DFT results

cyclo[C(CH₃)(O)CHCHCHCH](ads) + O(ads) → cyclo[C(CH₃)(O)CHCCHCH](ads) + OH(ads) on Rh(100) / RPBE//rev-vdW-DF2 / activation energy relative to the separately adsorbed reactants: 1.53 eV
cassiterite (SnO₂), N-H pair (N_O–Hᵢ), charge 0, Cs symmetry, local vibrational mode: the highest of 4, mainly a stretch of N-H / r2SCAN / single-mode anharmonic fundamental ν_01: 3216 cm⁻¹ / first overtone ν_02 (anharmonic): 6270 cm⁻¹ / anharmonic fundamental frequency with H replaced by D: 2377 cm⁻¹ / anharmonicity-corrected H/D isotopic wavenumber ratio: 1.353 / relative anharmonic shift from the harmonic wavenumber: -4.6 %